Calculated properties

We ran GGA-PBEsol on GaN with 8.33% cation-site B doping in the layered-hexagonal (h-BN-type) phase, layers held planar (epitaxially strained to the (0001) plane of the wurtzite phase at 0% biaxial strain, single Ga44B4N48 SQS) (remark: not checked against measurements) and found that its relative energy with respect to the wurtzite film is 468.7 meV per formula unit.
We ran HSE06 on r2SCAN+rVV10 geometries on GaN with 16.7% cation-site B doping in the layered-hexagonal (h-BN-type) phase, layers held planar (epitaxially strained to the (0001) plane of the wurtzite phase at 0% biaxial strain, single Ga40B8N48 SQS) (remark: not checked against measurements) and found that its relative energy with respect to the wurtzite film is 400.7 meV per formula unit.